First-principles data

Calculations on neutral aluminum on the lanthanum site (AlLa) in LaYAl2O6 (R32, #155) (40-atom supercell, elemental reference states) with AM05 (remark: doubtful: it includes the strain energy of another functional's geometry) yield a ΔE_f of 4.54 eV.